Simulation summary

According to r²SCAN+rVV10, rock salt AlN with Mg on 8.33% of the cation sites and Sn on 8.33% of the cation sites (stress-free, one quasi-random Al40Mg4Sn4N48 cell) has a mean Bader charge on Al atoms of 2.54 e, a mean Bader charge on Sn atoms of 2.28 e, a mean Bader charge on Mg atoms of 1.72 e and a mean Bader charge on N atoms of -2.45 e.
At the r²SCAN + T-matrix level, a zinc dopant on a silicon site (ZnSi) in β-Si3N4 (q = -2) (remark: not checked against measurements; the defect's scattering is probably a little low; a charged defect's resonance can depend on the cell's size; this method makes the pure crystal's conductivity far too high) shows a lowest resonant phonon-scattering frequency, sharp or broad, from the scattering phase shifts of 4.6 THz.
According to r²SCAN+rVV10, the reaction Zn-O + NH3 → Zn-NH2 + H-O of one molecule with one Zn-O bond in vitreous Zn2SiO4 (site: 1.98 Å Zn–O bond (typical), attacked Zn CN 4 (O), leaving O with 1 Si and 2 Zn neighbours at 100° and 121° to the bond, end point of the reaction) (remark: a learned potential made the glass; other bonds change too; the attacked bond doesn't fully break) has a q_Bader(attacked Zn) of 1.33 e, a net atomic charge of the leaving O from Bader analysis of -1.49 e, a net atomic charge of the molecule's N from Bader analysis of -1.30 e and a q_Bader(transferred H) of 0.67 e.
According to harmonic transition-state theory on RPBE//rev-vdW-DF2, CH3C(CH3)CH3* → CH3C(CH2)CH3* + H* on the Al-terminated NiAl(100) surface has a log10(k_f/s⁻¹) at 200 °C of 1.4, a log10(k_f/s⁻¹) at 300 °C of 3.3, a log10(k_f/s⁻¹) at 400 °C of 4.7 and a log10(k_rev/s⁻¹) at 300 °C, per site at unit coverages of -0.5.
At the r²SCAN level, a Ga atom (bonded to 4 O; 3.83 Å from the defect) at an O vacancy with one H 2.3 Å away (charge -1; as H on metal; the missing O was bonded to 3 In; the metals nearest to the vacant site are In at 1.5 Å, In at 1.9 Å, In at 2.3 Å, In at 3.1 Å and In at 3.5 Å) in amorphous In-Ga-Zn oxide (In:Ga:Zn = 10:1:1) (remark: not checked against measurements; a learned potential made the glass; it may ionize in a larger cell; metals trap two of the electrons, and in HSE06 such forms are almost never as stable as charge +1; without the cell's charged background, about 0.2 eV higher per unit of positive charge; with the core hole its sign may differ) shows a ΔE_B(Ga 1s, initial state) with respect to the pristine-film Ga average of -0.26 eV and an initial-state chemical shift of the Ga 1s XPS binding energy from the same atom's defect-free value of -0.06 eV.
At the HSE06 on r²SCAN geometries level, an O atom (bonded to 2 Ga and 1 Zn; 3.28 Å from the defect) at interstitial H (charge -1; as a hydroxyl; nearest metals Zn at 2.5 Å, Ga at 2.6 Å, Ga at 2.6 Å, Zn at 2.7 Å and Zn at 2.9 Å) in amorphous Ga-Zn oxide (Ga:Zn = 1:1) (remark: such values missed their lab check; a learned potential made the glass; metals trap two of the electrons) shows a ¹⁷O QCC (C_Q) of 6.97 MHz.
At the HSE level, a boron-on-nitrogen antisite (BN) in c-BN (charge 0, spin 1, about Cs symmetry, nucleus: B with 4 N at 1.56 to 1.57 Å, 3.97 Å from the atom with the most spin, mean of 4 alike) (remark: the ground state is unsure; in a test radical the isotropic part was over 25% off the all-electron value) shows an A(¹¹B) principal value (smallest in magnitude) of 3.52 MHz, a middle ¹¹B hyperfine tensor eigenvalue (ordered by magnitude) of 3.67 MHz, a ¹¹B hyperfine tensor eigenvalue of largest magnitude of 6.85 MHz and a core contribution to A_iso(¹¹B) of -0.74 MHz.
At the r²SCAN+rVV10 level, the etch step (*Ge)(*Si)(*SiH)GeH + HCl(g) → (*Ge)(*Si)GeHCl + *SiH2 (HCl breaking the Ge-Si dimer bond) on Si0.5Ge0.5(100)-(2×1), with one H on each dimer atom (at the Ge that starts bonded to H at 1.54, Si at 2.40, Si at 2.46 and Ge at 2.44 Å, whose 2.46 Å bond breaks, 1.22 nm² cell) (remark: its k-points omit Γ, so the gap may be too wide; one random arrangement of the alloy) shows a calculated band gap of the thin slab before the reaction step, including surface states of 1.68 eV, a calculated E_gap (thin slab, incl. surface states, TS) of 1.55 eV and a calculated post-reaction thin-slab bandgap (products adsorbed, surface states included) of 1.76 eV.
At the PBEsol ΔSCF on r²SCAN geometries level, a pair made of hydrogen in an interstitial position and a hafnium dopant on a lanthanum site (H_{i}–Hf_{La}) in hexagonal La2O3 in P-3m1 (charge 0, on the O site with 4 La at 2.37 to 2.45 Å, atom: O with 1 Hf at 2.18 Å and 4 La at 2.67 to 2.79 Å, 2.2 Å from the defect) (remark: such values missed their lab check) shows an O 1s BE shift referenced to the same crystallographic site in the pristine host of 0.42 eV and an O 1s XPS chemical shift vs. the mean of all oxygen sites in the defect-free crystal of 0.17 eV.
At the rev-vdW-DF2 level, SiBr2CH3 on Si-terminated ZrSi2(021) (cell axes c < a < b) (remark: this method missed its lab check) shows a formation energy with CH4(g), SiH4(g), HBr(g) and H2(g) as reference species of -2.68 eV.
According to RPBE on r²SCAN geometries, an antimony dopant on a rhodium site (SbRh) in orthorhombic RhSi in Pnma (remark: not checked against measurements) has a solution energy of Sb relative to bulk Sb and bulk Rh of 3.91 eV.
According to HSE06 on r²SCAN geometries, a Ga atom (with a share of the trapped electrons; neighbours O at 1.85, 1.90 and 1.93 Å; nearest metal Ga at 2.48 Å; 1.8 Å from the defect) at an O vacancy (charge 0; the missing O was bonded to 1 In and 2 Ga; nearest metals Ga at 1.5 Å, Ga at 1.8 Å, In at 2.9 Å, In at 2.9 Å and Zn at 3.2 Å) in amorphous multicomponent oxide with In, Ga and Zn cations in a mole ratio of 1:2:1 (remark: such values missed their lab check; a learned potential made the glass) has a ⁷¹Ga QCC (C_Q) of -17.0 MHz and a η_Q of 0.76.
According to PBEsol on HSE06 geometries, Ca on Ga's site next to In on Ga's site in wurtzite GaN in P63mc (charge 0, spin 1/2, about C1 symmetry, nucleus: Ga with 4 N at 1.93 to 1.95 Å, 4.66 Å from the atom with the most spin) (remark: the isotropic part lacks core polarization) has an isotropic hf interaction constant a of ⁶⁹Ga of -11.8 MHz and a b(⁶⁹Ga) (axial hf term, A∥ = a + 2b) of 2.69 MHz.
At the rev-vdW-DF2 level, CHCCHO* dissociation to CHCCO* + H* at the (100) surface of rhodium (remark: not checked against measurements) shows a reaction energy relative to isolated adsorbed species, without coadsorbate interactions of -0.02 eV.
At the r²SCAN+rVV10 level, an individual Zr atom on the (100) surface of Al (remark: this method missed its lab check on metal adatoms) shows an adsorption energy referenced to the isolated gas-phase atom (negative if bound) of -4.475 eV.
At the DD-r²SCAN level, Ba on Hf's site next to F on O's site in monoclinic HfO2 in P21/c (on the O site with 3 Hf neighbours at a mean 2.08 Å, net spin 0 μB at charge +1 and 1 μB at charge 0) (remark: one charge is never the lowest (negative U); from an extrapolated curve; such values missed their lab check) shows a reorganization energy in charge state +1, from the optimized geometry of charge state 0 of 2.63 eV and a Huang–Rhys S of the final charge state +1 after a vertical transition at the geometry of charge state 0 of 53.
At the r²SCAN level, a Ga atom (bonded to 4 O; 3.49 Å from the defect) at interstitial H (charge +1; as a hydroxyl; nearest metals Ga at 2.4 Å, Zn at 2.4 Å, Zn at 2.5 Å, Zn at 2.9 Å and Zn at 3.0 Å) in a-GaZnO (Ga:Zn = 1:2) (remark: not checked against measurements; a learned potential made the glass; includes a lasting rearrangement of the glass; without the cell's charged background, about 0.2 eV higher per unit of positive charge; with the core hole its sign may differ) shows a ΔE_B(Ga 1s, initial state) with respect to the pristine-film Ga average of -0.11 eV and an initial-state chemical shift of the Ga 1s XPS binding energy from the same atom's defect-free value of 0.09 eV.
According to r²SCAN+rVV10 + harmonic transition-state theory on rescaled rev-vdW-DF2 geometries and vibrations, inward diffusion of O at the Sc-terminated ScSi(010) surface (axes c < a < b, the most weakly bound atom of an adsorbed layer of 5.2 O atoms/nm² (3 per cell), with the others left on the surface, from its most stable site up to 2.15 Å deep to that 2.15 to 4.3 Å deep) (remark: not checked against measurements; rough, as the saddle is mainly a motion of other atoms; the saddle leads to a state with a displaced host atom) has a common logarithm of the first-order rate constant (s⁻¹) at 200 °C of 3.1, a common logarithm of the first-order rate constant (s⁻¹) at 300 °C of 4.9 and a common logarithm of the first-order rate constant (s⁻¹) at 400 °C of 6.2.
According to rev-vdW-DF2, the band of the C-C stretch of CH3 bonded to C (mixed with the rock of CH3 bonded to C; symmetric N-C stretch of CH bonded to two C and N; the 2nd highest in wavenumber of 4 such; one mode per cell) at the reacting site after the step SiH3(NiPr2) → SiH3* + NiPr2* on pristine Ru(0001) slab (in-plane cell area of 1.0 nm²) (remark: not checked against measurements; the product may have lower forms) has an out-of-plane IR intensity per cell of 2.1 km/mol.
According to HSE, a bismuth-vacancy complex (VGe–BiGe) in diamond-cubic Ge (at the measured lattice, charge 0, spin 1/2, about Cs symmetry, nucleus: Ge with 3 Ge at 2.47 to 2.50 Å, with the most spin, mean of 2 alike) (remark: probably depends on the cell's size; sensitive to the k-mesh; rough, as it's sensitive to the k-mesh; the isotropic part lacks core polarization) has a ⁷³Ge A-tensor principal component with the smallest absolute value of -99.1 MHz, a ⁷³Ge principal hyperfine coupling constant of intermediate magnitude of -99.8 MHz and a germanium-73 hyperfine interaction along the principal axis of strongest coupling of -127 MHz.
According to GGA-PBEsol, the band of the Si-O stretch of OH bonded to Si (mixed with the bend of OH bonded to Si; motion of the slab's own bonds; the highest in wavenumber of 3 such; one mode per cell) at the reacting site before the step O-H* + O-SiMe2(NMe2)* → (O)2SiMe2* + HNMe2 (earlier: SiMe2(NMe2)2 binds at O-H and loses NMe2 as HNMe2) on a-SiO2 surface at a coverage of 4.1 OH/nm² (in-plane cell area of 1.5 nm²) (remark: not checked against measurements; one small patch, and a learned potential made the glass) has an out-of-plane IR intensity per cell of 0.1 km/mol.
At the PW6B95-D3(BJ)//ωB97X-D3(BJ) level, Al(OH)2F + H2O → Al(OH)3 + HF (gas-phase protonolysis) shows a reaction enthalpy ΔH_r (298 K) of 45.6 kJ mol⁻¹.
At the PBEsol on r²SCAN geometries level, an extra Ag atom in fluorosilicate glass (SiOF) with 7% F (Fermi level at mid-gap) (remark: not checked against measurements; the glass is a bond-switching model) shows a minimum-energy charge state q of 1 e.
According to one-shot HSE06 on r²SCAN+rVV10 orbitals and geometries, a slab model of the antipolar orthorhombic Pbca HfO2 (001) surface (free-standing, 6 cation layers) (10.0 × 5.2 × 5.0 Å cell setting, bare surfaces, 2 Hf replaced by Y in the 2nd cation layer and 1 O removed from the slab per 52 Å² cell) (remark: not checked against measurements; includes a lasting rearrangement of the host; includes a move of the O vacancy to the surface) has a dissolution energy of bixbyite Y2O3 with displaced host cations forming monoclinic HfO2 of -0.061 eV per Y.
At the RPBE on rescaled r²SCAN geometries level, an unsupported 2.92-nm-thick nanosheet with (110) faces, made of cubic PtAl2 in Fm-3m (14-atomic-layer-thick film) (remark: not checked against measurements) shows an excess energy with respect to bulk at 0 K of 0.090 eV atom⁻¹ and an energy relative to bulk, normalised to the nominal surface area (T = 0 K) of 1.20 J/m^2.
According to BEEF-vdW on rev-vdW-DF2 geometries, an ordered monolayer of the carboxylic acid C9H18O2 (R-COOH → RCOO* + ½ H2, R = octyl) on bare TiC(100) (3.57 molecules per nm², 1 per cell) (remark: this kind of calculation missed its lab check; such changes were mostly too negative) has an overlayer-induced change in work function ΔW of -0.27 eV.
At the ωB97M-V/SMD//B3LYP-D4 level, the aqueous-phase hydrolysis of the In-As linkage by H3O⁺ in the In(OH)2(H2O)-AsH2 cluster representing InAs (no added explicit water, 1 mol L⁻¹ etchant, hydrolytic cleavage path) (remark: this method missed its lab check; includes the metal's uptake of water; the metal may hold too few waters; with so few waters the separated reactants lie too high, so the etchant seems too reactive) shows a ΔG_RC relative to isolated reactants (T = 25 °C) of -99.3 kJ mol⁻¹, a free energy of the first TS referenced to the isolated reactants, 2 H transferred, T = 25 °C of 25.3 kJ mol⁻¹, a free energy of the intermediate with respect to the isolated reactants at 25 °C (bond unbroken, no new group on the metal center except water) of -47.8 kJ mol⁻¹, a Gibbs energy of the In–As cleavage transition state (TS2) at 25 °C measured from the reactants at infinite separation of -9.5 kJ mol⁻¹ and a free energy of the product complex with respect to the isolated reactants at 25 °C of -12.4 kJ mol⁻¹.
At the LAK on r²SCAN geometries level, an In atom (bonded to 5 O; 2.66 Å from the defect) at interstitial H (charge -1; as a hydroxyl; nearest metals In at 2.6 Å, In at 2.7 Å, In at 2.8 Å, In at 2.8 Å and In at 2.9 Å) in amorphous-phase In2O3 (remark: such values missed their lab check, which had only other elements; a learned potential made the glass; metals trap two of the electrons, and in HSE06 such forms are almost never as stable as charge +1; includes a lasting rearrangement of the glass; the sign means little, as η is near 1) shows a quadrupole coupling constant C_Q of ¹¹⁵In of 327 MHz.
According to r²SCAN, an O atom (bonded to 3 In and 1 Zn; 3.38 Å from the defect) at interstitial H (charge -1; as a hydroxyl; nearest metals Zn at 2.5 Å, Zn at 2.6 Å, Zn at 2.6 Å, In at 2.7 Å and In at 2.8 Å) in a-InZnO (In:Zn = 2:1) (remark: not checked against measurements; a learned potential made the glass; it may ionize in a larger cell; metals trap two of the electrons, and in HSE06 such forms are almost never as stable as charge +1; without the cell's charged background, about 0.2 eV higher per unit of positive charge; with the core hole its sign may differ) has a ΔE_B(O 1s, initial state) with respect to the pristine-film O average of 0.71 eV and an initial-state chemical shift of the O 1s XPS binding energy from the same atom's defect-free value of 0.21 eV.
At the rev-vdW-DF2 level, SiH3N(CH3)2 on Si-terminated tetragonal WSi2(112) in the presence of preadsorbed bromine (6.4 × 10¹⁴ atoms/cm²) (in-plane cell area 1.24 nm²) (remark: the surface itself rearranges; the layer has a lower arrangement that the search missed) shows a C–N bond distance in the adsorbate of 1.45 Å, a N–Si bond distance in the adsorbate of 1.73 Å and a longest silicon-hydrogen bond length in the adsorbate of 1.51 Å.
According to r²SCAN+rVV10, the reaction Si-O + CH3OH → Si-OCH3 + H-O of one molecule with one Si-O bond in a-SiOCN containing 11 at.% H (Si40O40N18C10H14 cell) (attack on Si bonded to 2 O and 2 C, cleaving one typical 1.64 Å bond to O that bridges 2 Si at 120°) (remark: this method missed its lab check on reaction energies; the glass is a bond-switching model; other bonds change too; the attacked bond doesn't fully break) has an energy of reaction from the separated gas molecule and glass, negative when energetically favored of 1.44 eV.
At the r²SCAN level, an In atom (bonded to 5 O; 2.71 Å from the defect) at interstitial H (charge +1; as a hydroxyl; nearest metals In at 2.3 Å, In at 2.6 Å, In at 2.7 Å, In at 2.9 Å and In at 3.3 Å) in amorphous multicomponent oxide with In, Ga and Zn cations in a mole ratio of 3:1:1 (remark: not checked against measurements; a learned potential made the glass; includes a lasting rearrangement of the glass; without the cell's charged background, about 0.2 eV higher per unit of positive charge; with the core hole its sign may differ) shows a ΔE_B(In 1s, initial state) with respect to the pristine-film In average of -0.11 eV and an initial-state chemical shift of the In 1s XPS binding energy from the same atom's defect-free value of 0.33 eV.